With vdW-DF-cx, we obtain for the (11-20) surface of Sn2AsTe (R3m) (8.2 Å film) a density of states within about 0.2 eV of the Fermi level of 0.236 states/eV per atom.
With vdW-DF3-opt1, we obtain for the (0001) surface of Ca3Sn (P63/m) (11.0 Å film) a density of states within about 0.2 eV of the Fermi level of 0.711 states/eV per atom.